Calculated properties

formula & symmetry & method & bulk modulus B$_{0}$ [GPa] \\
\hline
In2Te5(I) & Cc & rVV10 & 21 \\